| compound | space group | case | functional | remark | result | experimental value |
|---|---|---|---|---|---|---|
| eta-Sn4Au | Ccce, #68 | +0.8% (001) biaxial strain | HSE03+SOC | - | calculated electronic band gap 0.00 eV | - |
| cubic Hf-Fe compound HfFe5 | F-43m, #216 | uniaxial [110] strain of +3.6% | HSE06 | - | calculated electronic band gap 0.00 eV | - |
| monoclinic ordered GaAs0.25P0.75 | Cm, #8 | - | r²SCAN | - | bulk elastic modulus 84 GPa | - |
| monoclinic Nb-Pt compound NbPt5 | P2/m, #10 | - | r²SCAN | - | near-Fermi-level density of states (DOS, window half-width ≈ 0.4 eV) 0.745 states/eV per atom | - |
| Hf4GaSi | I422 | - | PBEsol | - | bulk elastic modulus 137 GPa | - |
| W4Al3 | I4/mmm | - | HSE06 | doubtful: it includes the strain energy of another functional's geometry | formation energy -0.07 eV/atom | - |
| monoclinic MgSiO3 | C2/m, #12 | - | AM05 | - | calculated minimum direct band gap 4.976 eV | MgSiO3 (enstatite, Pbca): band gap 8.8 eV (300 K, normal-incidence specular reflectance) |
| rhombohedral NaF3 (sodium fluoride) | R-3m, #166 | - | WC | - | cell volume per atom 11.9 Å^3/atom | - |
| rhombohedral ZnPb3Se2Te2 | R3m, #160 | - | PBEsol | - | cell volume per atom 28.2 Å^3/atom | - |
| FeB-type HfSi | Pnma | +1.12% shear strain between [010] and [100] | PBEsol | - | near-Fermi-level density of states (DOS, window half-width ≈ 0.2 eV) 0.222 states/eV per atom; energy relative to the unstrained structure 1.026 meV atom⁻¹; shearing stress (τ) 1.761 GPa | - |
| tetragonal K3H2F | I4/mmm, #139 | - | r²SCAN | - | lowest Γ-point phonon frequency excluding acoustic modes (imaginary reported as negative) 78.16 cm^-1 | - |
| rhombohedral ordered Mg0.2Cd0.2Hg0.6S | R3m, #160 | - | rSCAN | doubtful: it includes the strain energy of another functional's geometry | formation energy -0.61 eV/atom | - |
| hexagonal Ta3Te4 (tantalum telluride) | P63/m, #176 | - | PBEsol | - | calculated electronic band gap 0.00 eV | - |
| trigonal MgPb3S4 (magnesium lead sulfide) | P3m1, #156 | - | PBEsol | without LO-TO splitting | highest-frequency Γ mode without LO–TO splitting 329 cm^-1 | - |
| tetragonal Cs2SrCl4 (cesium strontium chloride) | I4/mmm, #139 | - | PBEsol | - | formation energy -2.26 eV/atom | - |
| orthorhombic AlGa3BSb5 | Imm2, #44 | - | PBEsol | - | bulk elastic modulus 59 GPa | - |
| K2CaZnF6 | Fm-3m | - | PET-MAD-S 1.6 (machine-learned potential) | - | cell volume per atom 15.0 Å^3/atom | - |
| trigonal SrPbCu2P2 (strontium lead copper phosphide) | P-3m1, #164 | lattice fixed to that of SrPbCu2As2 | BEEF-vdW | - | near-Fermi-level density of states (DOS, window half-width ≈ 0.2 eV) 0.149 states/eV per atom | - |
| orthorhombic Ta-Nb-V-Mn compound Ta2NbV3Mn6 | Cmmm, #65 | +3% biaxial (010) strain at constant perpendicular cell length | HSE06 | - | near-Fermi-level density of states (DOS, window half-width ≈ 0.4 eV) 0.207 states/eV per atom; energy relative to the unstrained structure 39.65 meV atom⁻¹; avg. in-plane stress (+ = tension) 15.50 GPa | - |
| hexagonal W5MoN6 (tungsten molybdenum nitride) | P-62m, #189 | - | PBEsol+DMFT | - | largest persistent d-electron local moment in the paramagnet 0.120 μ_B; largest instantaneous d-shell moment m_inst 1.714 μ_B; quasiparticle mass enhancement 1.032 | - |
| orthorhombic TiWSiGe | Pmm2, #25 | - | r²SCAN+rVV10 | - | calculated electronic band gap 0.00 eV | - |
| Sn7GeAs8Se8 | P2 | - | rVV10 | - | bulk elastic modulus 25 GPa | - |
| wurtzite AlP | P63mc, #186 | at 1.5 gigapascals | r²SCAN | - | a-axis length 3.841 Å; unit-cell edge length c 6.313 Å; density 2.386 g/cc; ⟨dNN⟩ 2.355 Å; minimum first-shell distance around P 2.355 Å; maximum distance from P to its first-shell neighbors 2.364 Å | AlP (cubic, F-43m) at ambient pressure: density 2.4 g/cm³ (300 K) |
| tetragonal CaZnCl4 (calcium zinc chloride) | I41/a, #88 | - | r²SCAN+D3(BJ)-ATM | doubtful | electron band mass 0.44 mₑ | - |